First-principles data

Compound  Symmetry  Case  Theory  Remark  Surface energy [J/m²]
w-boron nitride(11-20) surface  -  film 6.4 angstroms in thickness  GGA-PBEsol  -  2.59
HfWO4(101) surface  P4/mmm  film 5.8 angstroms in thickness  GGA-PBE  -  0.91
B2 CoFe  Pm-3m  (110) surface, 8.0 Å film  revPBE  doubtful: it includes the strain energy of another functional's geometry  2.46
ordered K0.5Li0.5NbSe2(11-20) surface  P-3m1  film 8.8 angstroms in thickness  GGA-PBEsol  -  1.02
Ti2CN(010) surface  Pmmn  film 4.2 angstroms in thickness  PET-OMAD-S (machine-learned potential)  -  1.77
orthorhombic NiGe  Pnma  (010) surface, 7.0 Å film  GGA-PBE  -  1.42
WC-type molybdenum mononitride(11-20) surface  -  film 8.6 angstroms in thickness  SevenNet-0 (machine-learned potential)  -  1.20
FeCo4(110) surface  I4/mmm  film 7.1 angstroms in thickness  GGA-PBE  -  2.46